With binary-encounter-Bethe (BEB) theory on Hartree-Fock orbitals with an ωB97M-V threshold, we obtain for gaseous GeCl2(NMe2)2 (name: dichlorobis(dimethylamino)germane) (remark: not checked against measurements) a maximum total EI cross section of 23.7 Å² and a position of the maximum in the electron ionisation cross-section of 75 eV.

Calculations on gaseous AlHMe (name: hydrido(methyl)aluminium) with binary-encounter-Bethe (BEB) theory on Hartree-Fock orbitals with an ωB97M-V threshold (remark: not checked against measurements) yield a maximum total EI cross section of 7.25 Å² and a position of the maximum in the electron ionisation cross-section of 57 eV.

Calculations on gaseous BaF2 (name: barium difluoride) with binary-encounter-Bethe (BEB) theory on Hartree-Fock orbitals with an ωB97M-V threshold (remark: not checked against measurements; too low, as an outer core shell is left out) yield a maximum total EI cross section of 5.92 Å² and a position of the maximum in the electron ionisation cross-section of 90 eV.

With binary-encounter-Bethe (BEB) theory on Hartree-Fock orbitals with an ωB97M-V threshold, we obtain for gaseous NbFCl2 (name: dichlorofluoroniobium) (remark: not checked against measurements; Hartree-Fock's electronic state may differ from DFT's) a maximum total EI cross section of 11.0 Å² and a position of the maximum in the electron ionisation cross-section of 78 eV.

With binary-encounter-Bethe (BEB) theory on Hartree-Fock orbitals with an ωB97M-V threshold, we obtain for gaseous GaH2(OH) (name: dihydrido(hydroxo)gallium) (remark: not checked against measurements) a maximum total EI cross section of 5.41 Å² and a position of the maximum in the electron ionisation cross-section of 84 eV.

Calculations on gaseous Zn(SH)2 (name: bis(sulfanyl)zinc) with binary-encounter-Bethe (BEB) theory on Hartree-Fock orbitals with an ωB97M-V threshold (remark: not checked against measurements) yield a maximum total EI cross section of 10.8 Å² and a position of the maximum in the electron ionisation cross-section of 64 eV.

With binary-encounter-Bethe (BEB) theory on Hartree-Fock orbitals with an ωB97M-V threshold, we obtain for gaseous [TaCl5]2 (name: tantalum pentachloride dimer) (remark: not checked against measurements; Hartree-Fock's electronic state may differ from DFT's) a maximum total EI cross section of 35.7 Å² and a position of the maximum in the electron ionisation cross-section of 74 eV.

Calculations on gaseous FeCl2 (name: iron dichloride) with binary-encounter-Bethe (BEB) theory on Hartree-Fock orbitals with an ωB97M-V threshold (remark: not checked against measurements; Hartree-Fock's electronic state may differ from DFT's) yield a maximum total EI cross section of 9.41 Å² and a position of the maximum in the electron ionisation cross-section of 72 eV.

Calculations on gaseous Mo(NCMe) (name: (acetonitrile)molybdenum) with binary-encounter-Bethe (BEB) theory on Hartree-Fock orbitals with an ωB97M-V threshold (remark: not checked against measurements; Hartree-Fock's electronic state may differ from DFT's) yield a maximum total EI cross section of 12.4 Å² and a position of the maximum in the electron ionisation cross-section of 70 eV.

Calculations on gaseous OsS3 (name: osmium trisulfide) with binary-encounter-Bethe (BEB) theory on Hartree-Fock orbitals with an ωB97M-V threshold (remark: not checked against measurements; Hartree-Fock's electronic state may differ from DFT's) yield a maximum total EI cross section of 14.7 Å² and a position of the maximum in the electron ionisation cross-section of 64 eV.

Calculations on gaseous Ag(OH) (name: hydroxosilver) with binary-encounter-Bethe (BEB) theory on Hartree-Fock orbitals with an ωB97M-V threshold (remark: not checked against measurements; Hartree-Fock's electronic state may differ from DFT's) yield a maximum total EI cross section of 7.42 Å² and a position of the maximum in the electron ionisation cross-section of 90 eV.

Calculations on gaseous Si(NH2)(OMe) (name: amido(methoxo)silicon) with binary-encounter-Bethe (BEB) theory on Hartree-Fock orbitals with an ωB97M-V threshold (remark: not checked against measurements) yield a maximum total EI cross section of 9.90 Å² and a position of the maximum in the electron ionisation cross-section of 75 eV.

With binary-encounter-Bethe (BEB) theory on Hartree-Fock orbitals with an ωB97M-V threshold, we obtain for gaseous ZrF4(NHMe2) (name: (dimethylamine)tetrafluorozirconium) (remark: not checked against measurements; Hartree-Fock's electronic state may differ from DFT's) a maximum total EI cross section of 14.0 Å² and a position of the maximum in the electron ionisation cross-section of 102 eV.

With binary-encounter-Bethe (BEB) theory on Hartree-Fock orbitals with an ωB97M-V threshold, we obtain for gaseous Mg(EtCp)2 (name: bis(ethylcyclopentadienyl)magnesium) (remark: not checked against measurements) a maximum total EI cross section of 34.3 Å² and a position of the maximum in the electron ionisation cross-section of 72 eV.

With binary-encounter-Bethe (BEB) theory on Hartree-Fock orbitals with an ωB97M-V threshold, we obtain for gaseous RuF5 (name: ruthenium pentafluoride) (remark: not checked against measurements; its ionization threshold is unsure; Hartree-Fock's electronic state may differ from DFT's) a maximum total EI cross section of 8.17 Å² and a position of the maximum in the electron ionisation cross-section of 127 eV.

Calculations on gaseous MoBr2 (name: molybdenum dibromide) with binary-encounter-Bethe (BEB) theory on Hartree-Fock orbitals with an ωB97M-V threshold (remark: not checked against measurements; Hartree-Fock's electronic state may differ from DFT's) yield a maximum total EI cross section of 12.8 Å² and a position of the maximum in the electron ionisation cross-section of 64 eV.

With binary-encounter-Bethe (BEB) theory on Hartree-Fock orbitals with an ωB97M-V threshold, we obtain for gaseous GeCl2(OH)2 (name: dichlorodihydroxygermane) (remark: not checked against measurements) a maximum total EI cross section of 11.5 Å² and a position of the maximum in the electron ionisation cross-section of 81 eV.

Calculations on gaseous C2F3I (name: trifluoroiodoethylene) with binary-encounter-Bethe (BEB) theory on Hartree-Fock orbitals with an ωB97M-V threshold (remark: not checked against measurements) yield a maximum total EI cross section of 10.1 Å² and a position of the maximum in the electron ionisation cross-section of 86 eV.

With binary-encounter-Bethe (BEB) theory on Hartree-Fock orbitals with an ωB97M-V threshold, we obtain for gaseous C2HCl3 (name: trichloroethylene) a maximum total EI cross section of 12.7 Å².

With binary-encounter-Bethe (BEB) theory on Hartree-Fock orbitals with an ωB97M-V threshold, we obtain for gaseous SbF3 (name: antimony trifluoride) (remark: not checked against measurements) a maximum total EI cross section of 5.97 Å² and a position of the maximum in the electron ionisation cross-section of 106 eV.

Calculations on gaseous WO2(NH2) (name: amidodioxotungsten) with binary-encounter-Bethe (BEB) theory on Hartree-Fock orbitals with an ωB97M-V threshold (remark: not checked against measurements; Hartree-Fock's electronic state may differ from DFT's) yield a maximum total EI cross section of 8.96 Å² and a position of the maximum in the electron ionisation cross-section of 89 eV.

With binary-encounter-Bethe (BEB) theory on Hartree-Fock orbitals with an ωB97M-V threshold, we obtain for gaseous SbCl2(NHMe) (name: dichloro(methylamido)antimony) (remark: not checked against measurements) a maximum total EI cross section of 15.3 Å² and a position of the maximum in the electron ionisation cross-section of 70 eV.

Calculations on gaseous C2F5 (name: pentafluoroethyl radical) with binary-encounter-Bethe (BEB) theory on Hartree-Fock orbitals with an ωB97M-V threshold yield a maximum total EI cross section of 7.32 Å².

Calculations on gaseous GaCl2(dmp) (name: dichloro(3-dimethylaminopropyl)gallium) with binary-encounter-Bethe (BEB) theory on Hartree-Fock orbitals with an ωB97M-V threshold (remark: not checked against measurements) yield a maximum total EI cross section of 23.2 Å² and a position of the maximum in the electron ionisation cross-section of 76 eV.